Compound, Space group, Method, Result, experiment
ScAg2, "I4/mmm, No. 139", PBE+D3, lattice parameter a 3.505 angstrom; lattice constant c 8.838 angstrom, "a = 3.519, c = 8.992 Å (MoSi2 type)"
LaPdBi, "F-43m, No. 216", HSEsol, bulk elastic modulus 84 GPa, -
Nb2CAs MAX phase, P63/mmc, r2SCAN+D3, lattice parameter a 3.326 angstrom; lattice constant c 11.841 angstrom, "a = 3.31, c = 11.9 Å (MAX phase)"
antifluorite Mg2Si, -, rev-vdW-DF2, zone-center TO phonon frequency 275 cm^-1, zone-centre TO phonon = 278 cm⁻¹ (infrared absorption maximum)